First-principles data

According to MACE-MPA-0 (machine-learned potential), AgGaY$_{2}$ [Amm2, no. 38] has a lowest optical phonon at the zone centre (negative if imaginary) of 77.66 cm⁻¹.